DFT results

| Crystal | Symmetry | Method | G [GPa] | E [GPa] |
|---|---|---|---|---|
| MgBaTe$_2$ | Pnma | r2SCAN meta-GGA | 16 | 40 |